When Ta2O5 in No. 55 (-1% uniaxial strain along [100]) is calculated with DFT-PBEsol, the calculated E_gap is 2.95 eV. When unstrained Ta2O5 (phase not stated) is measured, the band gap is 4.0 eV.

We ran DFT-HSE06 on Ta2Ir in I4/mmm (+2% uniaxial strain along [001], other dimensions held) and found that its calculated E_gap is 0.00 eV.